First-principles data

Task: estimate the r²SCAN result for MnCe2BaS5 (I4/mcm) (remark: without LO-TO splitting).
Answer: top zone-centre optical mode 378 cm^-1

Q: What does r²SCAN+rVV10 give for C8H18Cl4Si2 (P-1) (remark: without LO-TO splitting)?
A: The top zone-centre optical mode is 3102 cm^-1.